First-principles data

At the r2SCAN+rVV10 level, TaCN3 [P2/m] shows a mean atomic volume of 13.9 Å³ per atom.

According to r2SCAN meta-GGA, Fe4Al3Ge (iron aluminum germanide) [I4/mmm] has a maximum on-site magnetic moment of 2.27 μB, a volume magnetization μ_0M of 0.00 T, an absolute spin polarisation at the Fermi level of 0.00 % and an E(lowest non-FM order) − E(FM) of -102 meV per magnetic atom.

At the r2SCAN meta-GGA level, Sr3WTe5 (strontium tungsten telluride) [I-4] shows a total magnetic moment per atom of 0.00 Bohr magnetons per atom.

According to r2SCAN meta-GGA, intermetallic CaCuSn [P63/mmc] has a bulk elastic modulus of 49 GPa.

At the r2SCAN+U+rVV10 level, FeSb3O6 [Pc] shows a maximum on-site magnetic moment of 3.84 μB, a volume magnetization μ_0M of 0.00 T and an E(lowest non-FM order) − E(FM) of -253 meV per magnetic atom.

According to r2SCAN meta-GGA, Hf6Zr2C (hafnium zirconium carbide) [P21/m] has an E_form of -0.24 eV per atom.

At the G0W0 from HSE06 with spin-orbit coupling level, ZnInSbTe [P3m1] (start: HSE06) shows a classification margin from one-shot GW of 0.33 eV, an E_inv (G0W0, negative for inverted bands) of -0.33 eV and a lasting inversion energy from one-shot GW of -0.33 eV.

According to r2SCAN+U, by a search for non-collinear orders, CoFeF6 [P6/m] has a net magnetic moment (non-collinear calculation) of 0.00 μB per formula unit.

According to r2SCAN meta-GGA, Li2Tc4O9 (lithium technetium oxide) [C2/c] has a bulk elastic modulus of 142 GPa.

At the r2SCAN meta-GGA level, Sc3Ti12MnC16 (scandium titanium manganese carbide) [Im-3m] shows a mass per unit volume of 4.75 g cm⁻³, an energy relative to competing phases of 109 meV/atom, an atomisation energy per atom of 6.81 eV per atom and a DOS(E_F) of 0.22 per eV per atom.

At the r2SCAN meta-GGA level, Co2Hf2NbN5 (cobalt hafnium niobium nitride) [P2/m] shows a mass per unit volume of 9.80 g cm⁻³, an energy relative to competing phases of 85 meV/atom, an atomisation energy per atom of 6.33 eV per atom and a DOS(E_F) of 0.21 per eV per atom.

According to r2SCAN+rVV10, Ti3AlP4 (titanium aluminum phosphide) [P-3m1] has a mass per unit volume of 3.89 g cm⁻³, an atomisation energy per atom of 5.16 eV per atom and a DOS(E_F) of 0.477 per eV per atom.